crystal  system  theory  remark  change in the same atom's Hf 4f binding energy on introducing the defect [eV]  initial-state Hf 4f binding energy shift relative to the same atom in the defect-free structure [eV]  ΔEB^final(Hf 4f), screening term only, vs. the same atom without the defect [eV]
(001)-oriented monoclinic HfO2 on amorphous SiO2  Hf atom (bonded to 7 O at 2.02 to 2.31 Å; 6.5 Å from the defect's centre; 4.1 Å into the monoclinic HfO2 from the interface) at interstitial H (charge +1; 0.2 Å into the monoclinic HfO2 from the interface) in a stack  PBEsol ΔSCF on HSE06 geometries  atoms' shifts narrowly missed their lab check; one small model of the interface; the frozen core made Hf's shifts 21% too large in test molecules  0.18  0.19  -0.01